BaMg2Zn intermetallic (space group Cmcm); r²SCAN; Ba 5p PDOS per atom integrated over occupied states: 6.0; occupied Ba 5p band center relative to the Fermi level: -14.15 eV; Zn 3d PDOS per atom integrated over occupied states: 10; occupied Zn 3d band center relative to the Fermi level: -7.35 eV